Computed values

| compound | symmetry | method | result |
|---|---|---|---|
| LaAu11Zn | C2/m | DFT-r2SCAN | ρ × λ (worst axis) 25.5 ×10⁻¹⁶ Ω m² |
| Ba2Pd4In5 | Fmmm | DFT-r2SCAN | ρ × λ (worst axis) 22.0 ×10⁻¹⁶ Ω m² |
| ZrVFe | Amm2 | DFT-r2SCAN | ρ × λ (worst axis) 21.5 ×10⁻¹⁶ Ω m²; spin polarization P of the electric current -34 % |
| Mg2Ir3PtSn4 | P-4m2 | DFT-r2SCAN | ρ × λ (worst axis) 30.3 ×10⁻¹⁶ Ω m² |
| WIr5Ga4 | P4/mmm | DFT-r2SCAN | ρ × λ (worst axis) 14.2 ×10⁻¹⁶ Ω m² |
| NiAlIrO6 | P-31c | r2SCAN+U | ρ × λ (worst axis) 40.3 ×10⁻¹⁶ Ω m²; spin polarization P of the electric current 81 % |
| PdGa2Sn | P2_1/m | DFT-r2SCAN | ρ × λ (worst axis) 13.5 ×10⁻¹⁶ Ω m² |
| Ag6In3Ga2 | P-1 | DFT-r2SCAN | ρ × λ (worst axis) 20.5 ×10⁻¹⁶ Ω m² |
| CaAu2In2 | Pnma | DFT-r2SCAN | ρ × λ (worst axis) 28.2 ×10⁻¹⁶ Ω m² |
| Yb3Cu6Sn5 | Immm | DFT-r2SCAN | ρ × λ (worst axis) 18.7 ×10⁻¹⁶ Ω m² |
| LaPd3Sn2 | C2/m | DFT-r2SCAN | ρ × λ (worst axis) 32.1 ×10⁻¹⁶ Ω m² |
| Ti4VFe3 | P4/mmm | DFT-r2SCAN | ρ × λ (worst axis) 32.8 ×10⁻¹⁶ Ω m² |
| ordered Mg0.5Zn0.5Au2Al | R-3m | DFT-r2SCAN | ρ × λ (worst axis) 11.1 ×10⁻¹⁶ Ω m² |
| Hf2Al4C5 | R-3m | DFT-r2SCAN | ρ × λ (worst axis) 114 ×10⁻¹⁶ Ω m² |
| Hf3VZn8 | R3m | DFT-r2SCAN | ρ × λ (worst axis) 39.8 ×10⁻¹⁶ Ω m²; spin polarization P of the electric current -35 % |
| Ba2Pt4ZnGa3 | P-4m2 | DFT-r2SCAN | ρ × λ (worst axis) 30.3 ×10⁻¹⁶ Ω m² |
| YPtZnGe2 | I-4m2 | DFT-r2SCAN | ρ × λ (worst axis) 25.1 ×10⁻¹⁶ Ω m² |
| Th2Cu4GaSi3 | P-4m2 | DFT-r2SCAN | ρ × λ (worst axis) 37.7 ×10⁻¹⁶ Ω m² |
| K | Cmcm | DFT-r2SCAN | ρ × λ (worst axis) 23.3 ×10⁻¹⁶ Ω m² |
| Hf3Zr7Ga3Sb3 | P-62m | DFT-r2SCAN | ρ × λ (worst axis) 35.5 ×10⁻¹⁶ Ω m² |
| NiPtGa | P6_3/mmc | DFT-r2SCAN | ρ × λ (worst axis) 31.1 ×10⁻¹⁶ Ω m² |
| ordered Ba0.2Ca0.8Pd | P4/mmm | DFT-r2SCAN | ρ × λ (worst axis) 30.2 ×10⁻¹⁶ Ω m² |
| Hf2Pd3Cu | P4mm | DFT-r2SCAN | ρ × λ (worst axis) 28.3 ×10⁻¹⁶ Ω m² |
| HfTi2Pd4As4 | Pm | DFT-r2SCAN | ρ × λ (worst axis) 278 ×10⁻¹⁶ Ω m² |